DFT results

MnCu4C2S2 in No. 1 / r2SCAN+rVV10 / largest atomic moment 4.22 μB / lead of parallel spins over the best other order -138 meV per magnetic atom
MnCoAl2 in No. 123 / r2SCAN / largest atomic moment 2.90 μB / magnetisation 0.47 T / size of the spin polarisation at Fermi level 48 % / lead of parallel spins over the best other order 93 meV per magnetic atom
Mn3MoN4 in No. 62 / r2SCAN / largest atomic moment 3.67 μB / magnetisation 0.00 T / lead of parallel spins over the best other order -282 meV per magnetic atom
Sn2IrO6 in No. 166 / r2SCAN+rVV10 / largest atomic moment 0.23 μB / magnetisation 0.06 T / size of the spin polarisation at Fermi level 25 % / lead of parallel spins over the best other order 6 meV per magnetic atom
MnFe11B24 in No. 6 / r2SCAN (remark: the magnetic order is undecided) / largest atomic moment 0.33 μB / magnetisation 0.04 T / size of the spin polarisation at Fermi level 67 % / lead of parallel spins over the best other order 0.0 meV per magnetic atom
Cu5O4F in No. 15 / r2SCAN / largest atomic moment 0.57 μB / magnetisation 0.00 T / lead of parallel spins over the best other order -33 meV per magnetic atom
Bi2ZnFeTe5 in P2/m / r2SCAN+rVV10 / largest atomic moment 3.27 μB / magnetisation 0.00 T / lead of parallel spins over the best other order -52 meV per magnetic atom
Mn3CuPo4 in I-42m / r2SCAN / largest atomic moment 4.45 μB / magnetisation 0.62 T / size of the spin polarisation at Fermi level 100 % / lead of parallel spins over the best other order 31 meV per magnetic atom
Mn2InTiTe5 in No. 143 / r2SCAN+rVV10 (remark: the magnetic order is undecided) / largest atomic moment 4.30 μB / magnetisation 0.06 T / size of the spin polarisation at Fermi level 16 % / lead of parallel spins over the best other order -234 meV per magnetic atom
K2NaMnH6 in No. 164 / r2SCAN (remark: the magnetic order is undecided) / largest atomic moment 1.57 μB / magnetisation 0.00 T / lead of parallel spins over the best other order -1 meV per magnetic atom
CaMn4Fe3O12 in No. 204 / r2SCAN / largest atomic moment 3.58 μB / magnetisation 0.00 T / size of the spin polarisation at Fermi level 100 % / lead of parallel spins over the best other order -94 meV per magnetic atom
ordered FeGa1.5Al2.5 in No. 166 / r2SCAN / largest atomic moment 1.76 μB / magnetisation 0.25 T / size of the spin polarisation at Fermi level 65 % / lead of parallel spins over the best other order 226 meV per magnetic atom
VW2O6 in P42/mnm / r2SCAN+U (remark: the magnetic order is undecided) / largest atomic moment 1.76 μB / magnetisation 0.58 T / size of the spin polarisation at Fermi level 100 % / lead of parallel spins over the best other order 2 meV per magnetic atom
LaVS4 in No. 1 / r2SCAN+rVV10 (remark: the magnetic order is undecided) / largest atomic moment 1.55 μB / magnetisation 0.02 T / size of the spin polarisation at Fermi level 6 %
Eu2Y2Se5 in Pbam / r2SCAN (remark: the magnetic order is undecided) / largest atomic moment 6.85 μB / magnetisation 0.00 T / size of the spin polarisation at Fermi level 0.00 % / lead of parallel spins over the best other order 0.0 meV per magnetic atom
Ni4Co3V9B18N18Cl32 in No. 8 / r2SCAN+rVV10 (remark: the magnetic order is undecided) / largest atomic moment 2.58 μB / magnetisation 0.08 T / lead of parallel spins over the best other order -39 meV per magnetic atom